AlMgZnSbO₆ in R3 was studied in DFT (PBEsol), where its total (electronic + ionic) dielectric constant equals 12.8.
Within DFT (PBEsol), La₄RuAu in C2/c is found to have a ΔEf of -0.38 eV/atom.
A (110)-oriented surface of NaSrAs in F4̄3m (12.6 Å thick layer) was studied in SOGGA, where its ionisation energy equals 3.58 eV.
Neutral antisite Sn on the Te sublattice (Sn_{Te}) (7-fold site) in Cs₂BaSn₂Te₄ in C2/m (27-atom supercell, elemental reference states) was studied in DFT (PBEsol), where its defect formation energy equals 2.65 eV.